Calculated properties

When interstitial H atom in the vicinity of the a-Al$_2$O$_3$/a-SiO$_2$ interface (z = 0.3 Å into a-SiO$_2$ (z = 0 at interface 2), nearest bonded atoms 1 O at q = +1 and 1 Al at q = -1) is calculated with hybrid DFT (HSE06) (remark: one site in one model; a metastable level; a lower state of another sort isn't counted; the H stays a proton, with its electrons on the stack's own atoms; its depth differs with its charge; this method missed its lab check), the (+1/0) charge transition level above the VBM of amorphous Al$_2$O$_3$ is 5.22 eV, the thermodynamic transition level (+1/0), energy below the conduction band minimum of amorphous Al$_2$O$_3$ is 0.22 eV, the (+1/0) charge transition level above the VBM of amorphous SiO$_2$ is 5.70 eV, the thermodynamic transition level (+1/0), energy below the conduction band minimum of amorphous SiO$_2$ is 1.77 eV, the (0/-1) charge transition level above the VBM of amorphous Al$_2$O$_3$ is 2.49 eV and the thermodynamic transition level (0/-1), energy below the conduction band minimum of amorphous Al$_2$O$_3$ is 2.95 eV.